With DFT-r2SCAN, we obtain for OsRuLaSi2 (I-4m2) a r2SCAN full-QHA average linear CTE at 300 K of 7.5 ppm/°C, a degree of cancellation of the positive thermal expansivity contribution by negative-γ phonon modes at T = 300 K (r2SCAN meta-GGA) of 0.00 %, a min. directional CLTE (r2SCAN, 300 K) of 4.7 ppm/°C and a largest principal thermal expansion coefficient at 300 K calculated with r2SCAN of 12.0 ppm/°C. Calculations on ScCsTe2 (R-3m) with r2SCAN+rVV10 yield a r2SCAN full-QHA average linear CTE at 300 K of 16.3 ppm/°C and a degree of cancellation of the positive thermal expansivity contribution by negative-γ phonon modes at T = 300 K (r2SCAN meta-GGA) of 0.00 %.